Rb<sub>2</sub>KIrBr<sub>6</sub> in Fm-3m, No. 225
functional: MS-PBEl
hole effective mass (harmonic mean over directions): 2.901 mₑ

Cu<sub>2</sub>MnSiSe<sub>4</sub> in Fmm2, No. 42
functional: r²SCAN
hole effective mass (harmonic mean over directions): 0.397 mₑ
maximum atom-resolved spin moment: 4.310 μ_B

Pb<sub>3</sub>MgSe<sub>4</sub> in R-3m, No. 166
functional: r²SCAN
hole effective mass (harmonic mean over directions): 0.178 mₑ

Cs<sub>4</sub>H<sub>4</sub>S<sub>2</sub>TeSe in Cm, No. 8
functional: HLE17
remark: doubtful
hole effective mass (harmonic mean over directions): 1.594 mₑ

CsRb<sub>3</sub>As<sub>4</sub>H<sub>4</sub> in P1, No. 1
functional: TASK
hole effective mass (harmonic mean over directions): 0.819 mₑ

LaScGe<sub>2</sub>O<sub>7</sub> in C2, No. 5
functional: GGA-PBEsol
remark: doubtful
hole effective mass (harmonic mean over directions): 1.711 mₑ

Ba<sub>2</sub>Cu<sub>2</sub>HfSeS<sub>4</sub> in C2/m, No. 12
functional: HISS
hole effective mass (harmonic mean over directions): 0.560 mₑ
Ba<sub>2</sub>Cu<sub>2</sub>HfS<sub>5</sub>–Ba<sub>2</sub>Cu<sub>2</sub>HfSe<sub>5</sub> mixing energy (C2/m endmembers as reference): 9.833 meV per atom

CdZn4Te5 in R3m
functional: DFT-LDA
hole effective mass (harmonic mean over directions): 0.225 mₑ

LuNbO<sub>4</sub> in Cmc2<sub>1</sub>, No. 36
functional: r²SCAN
hole effective mass (harmonic mean over directions): 1.889 mₑ

Ba<sub>2</sub>LaSbO<sub>6</sub> in C2/m, No. 12
functional: GGA-PBEsol
remark: doubtful
hole effective mass (harmonic mean over directions): 8.459 mₑ

Pb<sub>2</sub>Sn<sub>2</sub>S<sub>3</sub>Te in Cm, No. 8
functional: vdW-DF2
hole effective mass (harmonic mean over directions): 0.291 mₑ

NaAg3ZrSe4 in P-43m
functional: DFT-LDA
hole effective mass (harmonic mean over directions): 0.611 mₑ

Rb<sub>2</sub>InLaS<sub>4</sub> in P2/m, No. 10
functional: r²SCAN
hole effective mass (harmonic mean over directions): 0.720 mₑ

CuScCl<sub>4</sub> in I-4, No. 82
functional: r²SCAN
remark: doubtful: two programs disagree under PBEsol
hole effective mass (harmonic mean over directions): 7.914 mₑ

SrYAgSe<sub>3</sub> in C2/m, No. 12
functional: r²SCAN
hole effective mass (harmonic mean over directions): 0.405 mₑ

BeZnS<sub>2</sub> in Pmc2<sub>1</sub>, No. 26
functional: r²SCAN+SOC
hole effective mass (harmonic mean over directions): 0.599 mₑ